Task: estimate the DFT-PBEsol result for a (11-20)-oriented ZnReF6 surface in No. 148 (12.9 Å film).
Answer: surface energy 0.66 J/m²

Task: estimate the r2SCAN+rVV10 result for the (100) surface of NiSi2P3 in Imm2 (3.5 Å film) (remark: doubtful: it includes the strain energy of another functional's geometry).
Answer: surface energy 0.98 J/m²